* OH-terminated α-cristobalite SiO$_2$(101) with 4.9 single Si-OH groups per nm², band of the Si-O stretch of OH bonded to Si (the higher in wavenumber of 2 such; one mode per cell) at the reacting site after the step O-SiMe3* + SiH2(NEt2)2 → O-SiH2(NEt2)* + SiMe3(NEt2) (earlier: SiMe3(NMe2) binds at O-H and loses NMe2 as HNMe2), 1.6 nm² cell: rev-vdW-DF2 (remark: such values missed their lab check in r2SCAN+rVV10; the product may have lower forms) wave number (harmonic) 936 cm^-1